First-principles data

compound & case & theory & remark & integrated IR absorption intensity per cell, polarised along the surface normal [km/mol] \\
\hline
otherwise H-terminated Si(110) & band of the antisymmetric deformation of GeH3 bonded to Ge (mixed with the antisymmetric deformation of GeH3 bonded to Si; 2 modes per cell) at the reacting site after the step Ge2H6(g) → GeH3* + GeH3* (at two bonded surface atoms (bare Si and bare Ge)), 1.3 nm² cell & rev-vdW-DF2 & not checked against measurements; the product may have lower forms & 0.5 \\